Computed values

When a neutral Zn vacancy (V_Zn) (site 1 of 6) in ZnO [P3m1] (O-rich limit, 36-atom supercell) is calculated with PBEsol, the formation energy is 2.5 eV.
We ran r2SCAN on a neutral Sc vacancy (V_Sc) (next to 2 I and 4 S) in a sheet of Sc₂S₂BrI (36-atom supercell, elemental reference states) and found that its formation energy is 8.5 eV.
We ran MACE-MPA-0 (machine-learned potential) on a neutral B vacancy (V_B) (10-fold site) in Mn₆B₂Si [Immm] (36-atom supercell, elemental reference states) and found that its formation energy is 1.9 eV.
When a neutral Ag vacancy (V_Ag) (site 3 of 4) in Pt₃Ag₂ [P1] (Pt-rich limit, 30-atom supercell) is calculated with HSE06 (remark: doubtful: it includes the strain energy of another functional's geometry), the formation energy is 1.3 eV.
When a neutral Zr antisite on the Sn site (Zr_Sn) in Zr₅Sn₃S [P6₃/mcm] (36-atom supercell, elemental reference states) is calculated with PBEsol, the formation energy is 2.5 eV.
When a neutral Cu-on-Au antisite in AuCu4Si [C2/m] (24-atom cell, from the pure elements) is calculated with r2SCAN, the formation energy is 0.4 eV.
When a neutral Br vacancy (V_Br) in RuBr₃ [P6₃/mcm] (Ru-rich limit, 24-atom supercell) is calculated with r2SCAN+rVV10, the formation energy is 1.6 eV.
When a neutral La vacancy in LaMnO3 [Pnma] (40-atom cell, from the pure elements) is calculated with optPBE-vdW (remark: doubtful: it includes the strain energy of another functional's geometry), the formation energy is 6.4 eV.
We ran r2SCAN+SOC on a neutral P-on-Ga antisite (site 2 of 5) in In3Ga5P8 [Cm] (48-atom cell, from the pure elements) (remark: doubtful: it includes the strain energy of another functional's geometry) and found that its formation energy is 3.0 eV.
When a neutral Sb-on-Ga antisite (site 2 of 3) in Ga5As4Sb [I-4m2] (30-atom cell, from the pure elements) is calculated with r2SCAN, the formation energy is 2.8 eV.
We ran PBEsol on a neutral Zn antisite on the Mg site (Zn_Mg) (site 4 of 4) in Mg₄CdZn₃O₈ [P3m1] (48-atom supercell, elemental reference states) and found that its formation energy is 2.3 eV.
We ran r2SCAN on a neutral Au vacancy (V_Au) in Ba₃Au [Cmcm] (Au-rich limit, 24-atom supercell) and found that its formation energy is 1.7 eV.
When the neutral Pd self-interstitial (Pdᵢ) in CaSc₂Pd₂ [P4/mbm] (30-atom supercell, elemental reference states) is calculated with MACE-MPA-0 (machine-learned potential), the formation energy is -0.9 eV.
We ran PBEsol on a neutral Se vacancy (V_Se) (site 3 of 3) in WSn₃S₄Se₄ [Cm] (24-atom supercell, elemental reference states) and found that its formation energy is 1.2 eV.
We ran PBEsol on a neutral Mn vacancy (V_Mn) in MnPdP [P-62m] (27-atom supercell, elemental reference states) and found that its formation energy is 0.8 eV.
When a neutral Ga vacancy in Ti2GaGe3 [Amm2] (54-atom cell, from the pure elements) is calculated with HSE06 (remark: doubtful: it includes the strain energy of another functional's geometry), the formation energy is 1.4 eV.
We ran PET-OMAD-S (machine-learned potential) on a neutral Sc antisite on the Se site (Sc_Se) (next to 1 Ca and 5 Sc) in CaScSe₂ [P4/nmm] (32-atom supercell, elemental reference states) and found that its formation energy is 6.2 eV.
When a neutral O vacancy (site 4 of 6) in CsAuI4O12 [C2] (36-atom cell, from the pure elements) is calculated with PBEsol, the formation energy is 1.5 eV.
When a neutral Zn vacancy (V_Zn) (site 2 of 2) in Sr₂AuZn₃ [Fmmm] (36-atom supercell, elemental reference states) is calculated with r2SCAN, the formation energy is 0.8 eV.
When a neutral Te interstitial in Cd4Hg2Se3Te3 [P3m1] (36-atom cell, from the pure elements) is calculated with PBEsol, the formation energy is 1.6 eV.
We ran LDA on a neutral Zr vacancy (V_Zr) (site 2 of 4) in Zr₂B [R3m] (Zr-rich limit, 24-atom supercell) (remark: doubtful: it includes the strain energy of another functional's geometry) and found that its formation energy is 4.4 eV.
When a neutral H vacancy (V_H) (4-fold site) in CsNa₂H₃ [Immm] (30-atom supercell, elemental reference states) is calculated with r2SCAN, the formation energy is 1.1 eV.
When a neutral P vacancy (V_P) in ordered ScP₀.₅As₀.₅ [P6₃/mmc] (32-atom supercell, elemental reference states) is calculated with BEEF-vdW (remark: doubtful: it includes the strain energy of another functional's geometry), the formation energy is 3.5 eV.
We ran LDA on the neutral Cd self-interstitial (Cdᵢ) in Mg₂CdZn₃O₆ [Pm] (24-atom supercell, elemental reference states) (remark: doubtful: it includes the strain energy of another functional's geometry) and found that its formation energy is 3.1 eV.
When the neutral Cs self-interstitial (Csᵢ) in Cs₂IrPdO₆ [P-3m1] (30-atom supercell, elemental reference states) is calculated with r2SCAN (remark: not the ground state), the formation energy is 0.1 eV.
We ran TM on a neutral U vacancy (site 1 of 2) in Ca3UO6 [R-3] (40-atom cell, from the pure elements) (remark: doubtful: it includes the strain energy of another functional's geometry) and found that its formation energy is 19.8 eV.
When a neutral Li interstitial in TeSO4 [Cc] (24-atom cell, from the pure elements) is calculated with r2SCAN, the formation energy is -1.0 eV.
When a neutral Nb-on-Mo antisite (8-fold site) in Nb5Mo4Al [P4/mmm] (40-atom cell, from the pure elements) is calculated with r2SCAN, the formation energy is 0.3 eV.
We ran r2SCAN+SOC on a neutral Si antisite on the Au site (Si_Au) (next to 3 Au) in Ba₂Au₃Si [Pmm2] (24-atom supercell, elemental reference states) (remark: doubtful: it includes the strain energy of another functional's geometry) and found that its formation energy is 0.4 eV.
We ran MACE-MPA-0 (machine-learned potential) on a neutral Al vacancy (4-fold site) in Sr2AuZn4Al3 [P-4m2] (40-atom cell, from the pure elements) and found that its formation energy is 0.8 eV.
When a neutral W vacancy (V_W) (next to 6 Se) in W₂MoSe₂Te₄ [P3m1] (36-atom supercell, elemental reference states) is calculated with MACE-MPA-0 (machine-learned potential) (remark: doubtful: it includes the strain energy of another functional's geometry), the formation energy is 2.5 eV.
When a neutral S antisite on the Se site (S_Se) (site 4 of 4) in Ge₆SSe₄Te [P3m1] (36-atom supercell, elemental reference states) is calculated with HSE06, the formation energy is 0.1 eV.